Calculated properties

Ge1 Mn2 Pd2 Si3 Sr2 (C2, no. 5) / r2SCAN / calculated band gap: 0.00 eV
Hg2 Se1 Te3 Zn2 (P3m1, no. 156), under biaxial strain of -2.4% in the (10-10) plane, other dimensions fixed / PET-MAD-S 1.6 (machine-learned potential) (remark: without LO-TO splitting) / highest Γ-point phonon frequency: 204 cm^-1
Mg1 Pb3 S4 (C2/m, no. 12) / PET-OMat-S (machine-learned potential) / E_f: -0.73 eV atom⁻¹
Ca1 Lu1 Rh2 (P4/mmm, no. 123) / HSE03+SOC (remark: doubtful) / density of states within about 0.2 eV of the Fermi energy: 0.325 states/eV per atom / average Fermi velocity: 6.749 10⁵ m/s
InGa2BAs3P (Cm) / PBEsol / speed of sound (longitudinal, polycrystalline): 5.083 km s⁻¹ / aggregate shear-wave velocity VS: 2.911 km s⁻¹ / Debye temperature from elastic constants: 350.1 K
In1 Mg1 Rh1 Zr1 (F-43m, no. 216) / LDA (remark: without LO-TO splitting) / highest Γ-point phonon frequency: 259 cm^-1
MgYAlSn2 (P3m1) / PET-OMat-S (machine-learned potential) / lowest optical phonon frequency at Γ (imaginary shown as negative): 75.48 cm^-1
Ca1 Cl1 N1 Sr1 (R-3m, no. 166) / r2SCAN / lowest optical phonon frequency at Γ (imaginary shown as negative): 54.56 cm^-1